With r2SCAN meta-GGA, we obtain for FeCo3Ge (space group Cmcm) a density of 8.85 g/cm^3, an energy above the convex hull of competing phases of 37 meV/atom, a cohesive energy (E_coh) of 4.67 eV atom⁻¹ and an electronic DOS g(EF) of 0.52 per eV per atom.